Simulation summary

According to transition-state theory on r²SCAN+rVV10 (no better than guessing on published processes), the initial uptake of tetrakis(tert-butoxo)hafnium after the inhibitor bis(dimethylamino)dimethylsilane (100 Pa; a full layer wherever it stays) on bare Cu(111) as against amorphous HfO$_{2}$ with 6.7 × 10¹⁴ OH/cm² (gas-phase precursor at a pressure of 10 Pa) (remark: this method missed its lab check on sticking probabilities; first steps on ideal surfaces, not a film's selectivity; one patch of a glass that a learned potential made; this approach missed its lab check on selectivity; uptake on HfO2 is rough) has a log10 of the ratio of the uptake rate on Cu(111) to that on HfO$_{2}$ at 150 °C of 16.4 and a log10 of the ratio of the uptake rate on Cu(111) to that on HfO$_{2}$ at 250 °C of 13.8.